* hexagonal NiSbS₂Te₂ (P-6m2, #187): DFT (r2SCAN) (remark: doubtful: it includes the strain energy of another functional's geometry) ΔHf 0.08 eV atom⁻¹